Calculated properties

(101) surface of α-cristobalite SiO₂ with a single-silanol density of 4.9 nm⁻², adsorbed product of the step O-SiH(NMe2)2* + H → O-SiH(NMe2)* + HNMe2 (earlier: SiH(NMe2)3 binds at O-H and loses NMe2 as HNMe2), coverage 0.61 per nm² / r2SCAN on r2SCAN+rVV10 geometries (remark: the product may have lower forms) / vacuum-level shift upon adsorption (vs. the adsorbate-free surface): -0.58 eV
hydroxylated (-111) surface of monoclinic HfO₂ with 2.3 terminal and 2.3 bridging OH groups per nm², intact adsorbed SiPh(OMe)3, coverage 0.76 per nm² / r2SCAN on r2SCAN+rVV10 geometries / vacuum-level shift upon adsorption (vs. the adsorbate-free surface): -0.25 eV
Si(100)-(2×1), with one F on each dimer atom, reacted GaEt3 (split into C4H10FGa (with F from the slab, with no bond to the surface) and C2H5 (on Si)), coverage 0.85 per nm² / r2SCAN on r2SCAN+rVV10 geometries (remark: other products may be lower) / vacuum-level shift upon adsorption (vs. the adsorbate-free surface): -1.15 eV
β-Si₃N₄(0001) (6.0 NH₂/nm², 6.0 NH/nm²), intact adsorbed Al(NMe2)3, coverage 0.67 per nm² / r2SCAN on r2SCAN+rVV10 geometries / vacuum-level shift upon adsorption (vs. the adsorbate-free surface): 0.93 eV